First-principles data

[PBEsol on HSE06 geometries] diamond cubic Si (No. 227), Zn–Sn complex (Zn_Si–Sn_Si), charge -1, spin 1/2, about C3v symmetry, nucleus: Zn with 3 Si at 2.33 to 2.34 Å and 1 Sn at 2.66 Å, part of the defect, 2.66 Å from the atom with the most spin: C_Q(⁶⁷Zn) = 38.4 MHz, spin-up minus spin-down electron count in the atom's Voronoi cell = 0.122 electrons